Simulation summary

Task: estimate the r2SCAN+SOC result for IrAsSe in No. 198.
Answer: SOC-induced valence-band spin splitting 53 meV and magnitude of the conduction-band spin splitting 0.00 meV

Q: What does r2SCAN+SOC give for CsRbK<sub>2</sub>V<sub>2</sub>O<sub>7</sub> in No. 12?
A: The SOC-induced valence-band spin splitting is 0.00 meV, the valence-band spin-splitting strength α<sub>v</sub> is 0.00 eV Å, the magnitude of the conduction-band spin splitting is 0.00 meV and the SOC-induced spin-splitting parameter α (conduction band) is 0.00 eV Å.

Task: estimate the r2SCAN+SOC result for monoclinic TlGaSe<sub>2</sub>.
Answer: SOC-induced valence-band spin splitting 0.00 meV, valence-band spin-splitting strength α<sub>v</sub> 0.00 eV Å, magnitude of the conduction-band spin splitting 0.00 meV and SOC-induced spin-splitting parameter α (conduction band) 0.00 eV Å

Q: What does r2SCAN+SOC give for ordered K<sub>1.5</sub>Li<sub>0.5</sub>CeS<sub>3</sub> in No. 12?
A: The SOC-induced valence-band spin splitting is 0.00 meV, the valence-band spin-splitting strength α<sub>v</sub> is 0.00 eV Å, the magnitude of the conduction-band spin splitting is 0.00 meV and the SOC-induced spin-splitting parameter α (conduction band) is 0.00 eV Å.

Q: What does r2SCAN+SOC give for SiNF in No. 31?
A: The SOC-induced valence-band spin splitting is 0.00 meV and the magnitude of the conduction-band spin splitting is 0.00 meV.

Task: estimate the r2SCAN+SOC result for CuAlP<sub>2</sub>Se<sub>6</sub> in No. 146.
Answer: SOC-induced valence-band spin splitting 19 meV, magnitude of the conduction-band spin splitting 0.00 meV and SOC-induced spin-splitting parameter α (conduction band) 0.28 eV Å

Task: estimate the r2SCAN+SOC result for Ca<sub>2</sub>InAlSe<sub>5</sub> in No. 36.
Answer: SOC-induced valence-band spin splitting 11 meV and magnitude of the conduction-band spin splitting 3 meV

Q: What does r2SCAN+SOC give for LuAcS<sub>3</sub> in No. 63?
A: The SOC-induced valence-band spin splitting is 0.00 meV, the valence-band spin-splitting strength α<sub>v</sub> is 0.00 eV Å, the magnitude of the conduction-band spin splitting is 0.00 meV and the SOC-induced spin-splitting parameter α (conduction band) is 0.00 eV Å.

Task: estimate the r2SCAN+SOC result for Y<sub>2</sub>MoTe<sub>3</sub>O<sub>12</sub> in No. 62.
Answer: SOC-induced valence-band spin splitting 0.00 meV, valence-band spin-splitting strength α<sub>v</sub> 0.00 eV Å, magnitude of the conduction-band spin splitting 0.00 meV and SOC-induced spin-splitting parameter α (conduction band) 0.00 eV Å

Task: estimate the r2SCAN+SOC result for C<sub>12</sub>H<sub>20</sub>N<sub>2</sub>O<sub>6</sub> in No. 2.
Answer: SOC-induced valence-band spin splitting 0.00 meV, valence-band spin-splitting strength α<sub>v</sub> 0.00 eV Å, magnitude of the conduction-band spin splitting 0.00 meV and SOC-induced spin-splitting parameter α (conduction band) 0.00 eV Å

Task: estimate the r2SCAN+SOC result for RbCl3 in Pnma.
Answer: SOC-induced valence-band spin splitting 0.00 meV, valence-band spin-splitting strength α<sub>v</sub> 0.00 eV Å, magnitude of the conduction-band spin splitting 0.00 meV and SOC-induced spin-splitting parameter α (conduction band) 0.00 eV Å

Task: estimate the r2SCAN+SOC result for AuSbSe in Pca21.
Answer: SOC-induced valence-band spin splitting 88 meV and magnitude of the conduction-band spin splitting 15 meV

Q: What does r2SCAN+SOC give for RbGe in No. 142?
A: The SOC-induced valence-band spin splitting is 0.00 meV, the valence-band spin-splitting strength α<sub>v</sub> is 0.00 eV Å, the magnitude of the conduction-band spin splitting is 0.00 meV and the SOC-induced spin-splitting parameter α (conduction band) is 0.00 eV Å.

Task: estimate the r2SCAN+SOC result for C<sub>13</sub>H<sub>10</sub>F<sub>2</sub>N<sub>2</sub>O<sub>3</sub> in No. 2.
Answer: SOC-induced valence-band spin splitting 0.00 meV, valence-band spin-splitting strength α<sub>v</sub> 0.00 eV Å, magnitude of the conduction-band spin splitting 0.00 meV and SOC-induced spin-splitting parameter α (conduction band) 0.00 eV Å

Q: What does r2SCAN+SOC give for BaBe<sub>2</sub>N<sub>2</sub> in No. 140?
A: The SOC-induced valence-band spin splitting is 0.00 meV, the valence-band spin-splitting strength α<sub>v</sub> is 0.00 eV Å, the magnitude of the conduction-band spin splitting is 0.00 meV and the SOC-induced spin-splitting parameter α (conduction band) is 0.00 eV Å.

Q: What does r2SCAN+SOC give for AgPtAsS<sub>2</sub> in No. 36?
A: The SOC-induced valence-band spin splitting is 0.00 meV, the valence-band spin-splitting strength α<sub>v</sub> is 0.20 eV Å and the magnitude of the conduction-band spin splitting is 120 meV.